Computed values

## GB diffusion of As in the Σ5 (310)[001] symmetric tilt GB of fcc Rh
DFT-PBEsol results
remark: the same calculation in r2SCAN missed its lab check
migration energy of the As–vacancy pair on Rh sites along [001]: 1.25 eV
migration energy of the As–vacancy pair on Rh sites along [1-30]: 1.25 eV